Simulation summary

monoclinic HfO2 (space group P21/c), interstitial B, charge +3, C1 symmetry, local vibrational mode: the 3rd highest of 3, mostly of atoms other than the defect's B by RPBE at r²SCAN's lattice (remark: its lab check passed, but had no case like this; the structure may be metastable in r2SCAN; may lie within the host's longitudinal optical band) -> harmonic vibrational wavenumber 846 cm^-1